At the DFT-r2SCAN level, orthorhombic HfSc2Pt2Ag3 (Amm2) shows an avg. distance from Hf to its 12 NNs of 2.999 angstrom.
According to DFT-r2SCAN, orthorhombic HfNb2Pd15Si3 (Cmmm) has an avg. distance from Hf to its 12 NNs of 2.817 angstrom.